When a substitutional Co impurity at the Hf site in monoclinic HfO2 (μ_tot(q = -1) = 4 μB, μ_tot(q = -2) = 3 μB) is calculated with DD-r²SCAN (remark: the host also self-traps holes; from an extrapolated curve; such barriers missed their lab check, and real ones can be far lower), the classical capture barrier from the configuration-coordinate curves (hole capture at charge -2) is 0.71 eV.